We ran PBEsol+D3(BJ) on SbBr3 (P-1) (at 4 GPa) and found that its frequency of the lowest Γ-point optical mode (negative values denote imaginary frequencies) is 17.43 1/cm. When CuRu (P4mm) is calculated with PET-OMat-S (machine-learned potential), the frequency of the lowest Γ-point optical mode (negative values denote imaginary frequencies) is 85.30 1/cm.